DFT-PBEsol run on Ca2NiPdO6 (space group R3) finished: V/N = 11.7 Å³/atom
rVV10 run on Hf3Fe4Al (space group #166) finished: V/N = 14.7 Å³/atom
DFT-PBEsol run on YbFe2Ge2 (space group I4/mmm), no spin finished: V/N = 15.4 Å³/atom
DFT (LDA) run on MnRhNiAl (space group Pmmm) finished: V/N = 12.2 Å³/atom